{"formula": "clean RuAl(110)", "case": "Cl atom (in BCl2; bonded to B, and to Ru of the surface; one of 2 alike) of reacted BCl3 (split into BCl2 (on Ru) and Cl (on Al and Ru)), surface coverage 1.00 nm⁻²", "xc": "PBEsol ΔSCF on r2SCAN+rVV10 geometries", "remark": "not checked against measurements; other products may be lower", "Cl 2p3/2 core-electron binding energy shift (ΔCEBE) relative to Cl bound to B in an isolated BCl3 molecule once the adsorbate-free substrate's work function is added [eV]": -2.80}
{"formula": "bare Ir(111)", "case": "Cl atom (bonded to 3 Ir of the surface) of adsorbed atomic Cl, coverage 0.98 per nm²", "xc": "RPBE ΔSCF on r2SCAN+rVV10 geometries", "remark": "not checked against measurements", "Cl 2p3/2 core-electron binding energy shift (ΔCEBE) relative to Cl bound to H in an isolated HCl molecule once the adsorbate-free substrate's work function is added [eV]": -3.12}
{"formula": "α-cristobalite SiO2(101) with 4.9 single silanols per nm²", "case": "Cl atom (in Cl2H2NZr; bonded to Zr; one of 2 alike) of the adsorbed product of the step O-ZrCl3* + NH3 → O-ZrCl2(NH2)* + HCl (earlier: ZrCl4 binds at O-H and loses Cl as HCl), coverage 0.61 per nm²", "xc": "PBEsol ΔSCF on r2SCAN+rVV10 geometries", "remark": "not checked against measurements; the product may have lower forms", "Cl 2p3/2 CLS vs. Zr-bonded Cl in gas-phase ZrCl4 [eV]": -1.28}
{"formula": "bare bixbyite In2O3(111)", "case": "Cl atom (in Cl3Hf; bonded to Hf, and to In of the surface) of the adsorbed product of the step HfCl4 → HfCl3* + Cl*, coverage 0.56 per nm²", "xc": "HSE06 ΔSCF on r2SCAN+rVV10 geometries", "remark": "not checked against measurements; the product may have lower forms", "Cl 2p3/2 CLS vs. Hf-bonded Cl in gas-phase HfCl4 [eV]": -2.59}
{"formula": "clean MgO(100)", "case": "Cl atom (bonded to Mo, and to Mg of the surface) of intact adsorbed MoO2Cl2, surface coverage 0.71 nm⁻²", "xc": "r2SCAN ΔSCF on r2SCAN+rVV10 geometries", "remark": "not checked against measurements; a bond of the surface opens", "Cl 2p3/2 CLS vs. Mo-bonded Cl in gas-phase MoO2Cl2 [eV]": -3.32, "Cl 2p3/2 XPS shift due to initial-state effects, relative to Mo-bound Cl in MoO2Cl2 vapor [eV]": -2.29, "final-state term of ΔBE(Cl 2p3/2) vs. gas-phase MoO2Cl2 (reference Cl bonded to Mo) [eV]": -1.03}
{"formula": "bare alpha-Al2O3 (0001)", "case": "Cl atom (bonded to Al of the surface; Cl-surface Al 2.12 Å) of the adsorbed product of the step HfCl3* → HfCl2* + Cl* (earlier: HfCl4 dissociates at its bond to Cl), surface coverage 0.73 nm⁻²", "xc": "PBEsol ΔSCF on r2SCAN+rVV10 geometries", "remark": "not checked against measurements; the product may have lower forms", "Cl 2p3/2 CLS vs. Hf-bonded Cl in gas-phase HfCl4 [eV]": -3.27}
{"formula": "pristine CoSi2(111) terminated by a complete Si–Co–Si triple layer", "case": "Cl atom (bonded to Si of the surface) of reacted TaCl5 (split into Cl3Ta (on Co and Si), Cl (on Si) and Cl (on Co and Si)), surface coverage 0.91 nm⁻²", "xc": "r2SCAN ΔSCF on r2SCAN+rVV10 geometries", "remark": "not checked against measurements; other products may be lower", "Cl 2p3/2 binding energy shift relative to the average over inequivalent Cl atoms bonded to Ta in gas-phase TaCl5, with the adsorbate-free surface's work function added [eV]": -2.31, "initial-state part of the Cl 2p3/2 shift (relative to Cl bonded to Ta in gaseous TaCl5, the mean over its unlike such atoms, after adding the adsorbate-free surface's work function) [eV]": -0.46, "final-state (screening) part of the Cl 2p3/2 shift (relative to Cl bonded to Ta in gaseous TaCl5, the mean over its unlike such atoms, after adding the adsorbate-free surface's work function) [eV]": -1.85}
{"formula": "O(2×2)/Ru(0001) surface with hcp-site O at 1/4 ML coverage", "case": "Cl atom (in Cl3Hf; bonded to Hf) of the adsorbed product of the step HfCl4 → HfCl3* + Cl*, surface coverage 0.99 nm⁻²", "xc": "r2SCAN ΔSCF on r2SCAN+rVV10 geometries", "remark": "not checked against measurements; the product may have lower forms", "Cl 2p3/2 core-electron binding energy shift (ΔCEBE) relative to Cl bound to Hf in an isolated HfCl4 molecule once the adsorbate-free substrate's work function is added [eV]": -2.84, "Cl 2p3/2 initial-state shift vs. Hf-bound Cl in HfCl4(g), adsorbate-free surface work function added [eV]": -0.97, "electronic relaxation part of the work-function-corrected chlorine 2p3/2 XPS shift vs. Cl attached to Hf in HfCl4 vapour (Φ of the adsorbate-free surface added) [eV]": -1.87}